DFT results

## intact Si–Si bond close to the SiO2/Si(001) interface, 0.2 Å into the amorphous SiO2 from interface 2, total charge 0, reaction: Si-Si + NH3 → Si-NH2 + H-Si
r²SCAN+rVV10 results
remark: one path at one site in one model; the bonds that change differ from those named; not checked against measurements
initial-state energy on the reaction path, measured from the bare neutral site and isolated NH3: -0.43 eV
TS energy referenced to the separated reactants, neutral site and gas-phase NH3: 2.48 eV
final-state energy, E_FS, with the bare neutral site and NH3 in the gas phase as the energy zero: 1.68 eV